| Crystal | Method | d_TS(Mo-C), breaking bond [Å] | TS imaginary mode frequency with a frozen slab (absolute value) [cm-1] | q_Bader(ads) at the TS [e] | ZPE(TS) − ZPE(reactant state) [eV] |
|---|---|---|---|---|---|
| elementary step Mo(CH2CHCH2)2* + * → Mo(CH2CHCH2)* + CH2CHCH2* on Mo(110) | rev-vdW-DF2 | 3.08 | 169 | -1.80 | 0.00 |